DFT-r2SCAN run on Hf2SrBaO6 (space group R3), at p = 10 GPa finished: change in volume = -7.329 %
DFT-r2SCAN run on Zn2Mg3S3Se2 (space group R3m), at p = 2 GPa finished: change in volume = -3.001 %
r2SCAN+D3(BJ) run on PtSn2Zr2S10 (space group P-3m1), at p = 0.5 GPa finished: change in volume = -1.573 %
DFT-r2SCAN run on Sc2ZnO4 (space group R3m), at 8 GPa finished: change in volume = -4.375 %